According to r2SCAN+U, rhombohedral Hg2NiTeO6 (R-3) has a volume of 11.9 A^3/atom.